1. NiAl (nickel monoaluminide) in Pm-3m, cubic, (110)[001] shear test under a steady hydrostatic tensile preload of 2 GPa, otherwise free to deform, stress and strain zeroed after preloading: r2SCAN length of the most stretched Ni–Al bond at 0% shear strain 2.487 Å, length of the most stretched Ni–Al bond at 1.4% shear strain 2.504 Å, length of the most stretched Ni–Al bond at 3.5% shear strain 2.531 Å, length of the most stretched Ni–Al bond at 7% shear strain 2.581 Å, length of the most stretched Ni–Al bond at 10.5% shear strain 2.635 Å, length of the most stretched Ni–Al bond at 14% shear strain 2.693 Å
2. NiAl3 (nickel trialuminide) in Pnma, orthorhombic, cementite structure with lattice parameters c < a < b, uniaxial tensile stress in the [100] direction, transverse stresses relaxed: r2SCAN Ni-Al bond length (most elongated bond of this type) under a tensile strain of 12.5% 2.819 Å, Ni-Al bond length (most elongated bond of this type) under a tensile strain of 15% 2.922 Å